Calculated properties

According to r2SCAN with HSE06 band edges, a strontium vacancy defect (Vac$_{\mathrm{Sr}}$) in Sr$_{2}$Bi$_{2}$O$_{2}$S$_{3}$ (space group C2/m, monoclinic) (at the chemical potential limit most favorable to the defect) has a formation energy at the VBM for charge state +4 of -0.26 eV, a formation energy at the VBM for charge state +3 of 0.68 eV and a formation energy at the VBM for charge state -2 of 3.72 eV.

According to r2SCAN with HSE06 band edges, beryllium on the boron site (Be$_{\mathrm{B}}$) in neodymium gallium borate (space group R32, rhombohedral) (at (0.44, 0, 0.5), Wyckoff 9e, for the growth condition that minimizes the defect's E$_{f}$) (remark: further charges may be stable) has a formation energy at the VBM for charge state 0 of 2.46 eV and a formation energy at the VBM for charge state -1 of 3.84 eV.

According to r2SCAN with HSE06 band edges, aluminum on the boron site (Al$_{\mathrm{B}}$) in zinc-blende boron phosphide (space group F$\bar{4}$3m, cubic) (at the chemical potential limit most favorable to the defect) has a formation energy at the VBM for charge state 0 of 2.59 eV.

According to r2SCAN with HSE06 band edges, an oxygen vacancy defect (Vac$_{\mathrm{O}}$) in Sr$_{7}$Zr(BO$_{3}$)$_{6}$ (space group R$\bar{3}$, rhombohedral) (Wyckoff position 18f (0.01, 0.74, 0.8), at the chemical potential limit most favorable to the defect) has a formation energy at the VBM for charge state +2 of -4.40 eV, a formation energy at the VBM for charge state +1 of -1.31 eV, a formation energy at the VBM for charge state 0 of 2.15 eV and a formation energy at the VBM for charge state -1 of 7.51 eV.

According to r2SCAN with HSE06 band edges, fluorine on the sulfur site (F$_{\mathrm{S}}$) in enargite-type copper thiophosphate (4b lattice site, (x, y, z) = (0.24, 0.67, 0.62), growth limit where this defect forms most easily) has a formation energy at the VBM for charge state -1 of 2.52 eV.

At the r2SCAN+rVV10 with HSE06 band edges level, phosphorus on the indium site (P$_{\mathrm{In}}$) in zinc-blende indium arsenide (space group F$\bar{4}$3m, cubic) (at the chemical potential limit most favorable to the defect) (remark: further charges may be stable) shows a formation energy at the VBM for charge state +2 of 0.84 eV and a formation energy at the VBM for charge state +1 of 1.21 eV.

At the r2SCAN with HSE06 band edges level, Si on Al's site in anorthite (CaAl2Si2O8) (space group P-1) (site 2i at 0.38 0.43 0.81, in the growth that favours it most) shows a formation energy at the VBM for charge state +1 of -4.11 eV and a formation energy at the VBM for charge state -1 of 7.77 eV.

According to r2SCAN with HSE06 band edges, oxygen on the selenium site (O$_{\mathrm{Se}}$) in BiRuSe (space group P2$_{1}$/c, monoclinic) (at the chemical potential limit most favorable to the defect) (remark: further charges may be stable) has a formation energy at the VBM for charge state 0 of 2.20 eV, a formation energy at the VBM for charge state -1 of 3.19 eV and a formation energy at the VBM for charge state -2 of 4.27 eV.